GdPd5Al2 (I4/mmm) by DFT-PBEsol -> maximum spin polarization of the phonon-limited current over all directions 0.00 %, magnitude of the mean phonon-limited current spin polarization 0.00 %, e-ph-limited resistivity at 300 K, minimised over current direction 8.87 micro-ohm cm
AlFe₃Nb₂ (P6₃/mmc) by DFT-PBEsol -> maximum spin polarization of the phonon-limited current over all directions 0.00 %, magnitude of the mean phonon-limited current spin polarization 0.00 %, e-ph-limited resistivity at 300 K, minimised over current direction 130.84 micro-ohm cm
Sc2Fe3Al (P63/mmc) by DFT-PBEsol -> maximum spin polarization of the phonon-limited current over all directions 0.00 %, magnitude of the mean phonon-limited current spin polarization 0.00 %, e-ph-limited resistivity at 300 K, minimised over current direction 106.84 micro-ohm cm
Al₈Fe₄Ce (I4/mmm) by DFT-PBEsol -> maximum spin polarization of the phonon-limited current over all directions 22 %, magnitude of the mean phonon-limited current spin polarization 0.00 %, e-ph-limited resistivity at 300 K, minimised over current direction 30.98 micro-ohm cm
tau-AlMn by DFT-PBEsol -> maximum spin polarization of the phonon-limited current over all directions 0.00 %, magnitude of the mean phonon-limited current spin polarization 0.00 %, e-ph-limited resistivity at 300 K, minimised over current direction 13.68 micro-ohm cm
IrGd (Cmcm) by DFT-PBEsol -> maximum spin polarization of the phonon-limited current over all directions 0.00 %, magnitude of the mean phonon-limited current spin polarization 0.00 %, e-ph-limited resistivity at 300 K, minimised over current direction 19.03 micro-ohm cm
Ir₄Fe (I4/m) by DFT-PBEsol -> maximum spin polarization of the phonon-limited current over all directions 0.00 %, magnitude of the mean phonon-limited current spin polarization 0.00 %, e-ph-limited resistivity at 300 K, minimised over current direction 25.32 micro-ohm cm
eta-Mn₃N₂ by DFT-PBEsol -> maximum spin polarization of the phonon-limited current over all directions 0.00 %, magnitude of the mean phonon-limited current spin polarization 0.00 %, e-ph-limited resistivity at 300 K, minimised over current direction 45.90 micro-ohm cm